DFT results

## AlGaAs2 [Cm], +1.6% biaxial strain in the (100) plane
PET-MAD-S 1.6 (machine-learned potential) results
volume: 23.5 Å³/atom

## InLiTe2 [P3m1]
PET-MAD-S 1.6 (machine-learned potential) results
volume: 32.8 Å³/atom

## SnCdFe3 [R3m], -1.5% biaxial strain in the (0001) plane
DFT (PBE) results
volume: 15.8 Å³/atom

## Ba2TiPbO6 [Amm2], +1.5% biaxial strain in the (001) plane
MACE-MPA-0 (machine-learned potential) results
volume: 15.6 Å³/atom

## Ta3CN2 [P-3m1]
MACE-MPA-0 (machine-learned potential) results
volume: 11.0 Å³/atom

## HgCdTe2 [R3m], -1.5% uniaxial strain along [1-100]
Stillinger-Weber (force field) results
volume: 33.7 Å³/atom

## SnSi3O8 [P2/m], -1.6% biaxial strain in the (001) plane
MACE-MPA-0 (machine-learned potential) results
volume: 9.0 Å³/atom

## AlGa2P3 [P3m1], +0.5% biaxial strain in the (11-20) plane
DFT (PBE) results
volume: 21.0 Å³/atom

## Bi2NiFe [Cmmm], +2.4% uniaxial strain along [100]
DFT (PBEsol) results
volume: 19.7 Å³/atom

## NiCoGe4 [R-3m], -0.5% uniaxial strain along [0001]
SevenNet-l3i5 (machine-learned potential) results
volume: 14.9 Å³/atom

## In2SeS [R3m]
r²SCAN+D3(BJ) results
volume: 28.0 Å³/atom

## ZnPbSe2 [R-3m], at 1 GPa
DFT (r2SCAN) results
volume: 23.4 Å³/atom

## PdNi [R-3m]
DFT (PBEsol) results
volume: 12.7 Å³/atom

## AgPt7 [Fm-3m]
r²SCAN+SOC results
volume: 15.4 Å³/atom

## TiSiO4 [P2], -1.5% biaxial strain in the (001) plane
DFT (PBEsol) results
volume: 15.5 Å³/atom

## TaNbMo2P4 [Amm2], +3% biaxial strain in the (001) plane
DFT (PBE) results
volume: 15.8 Å³/atom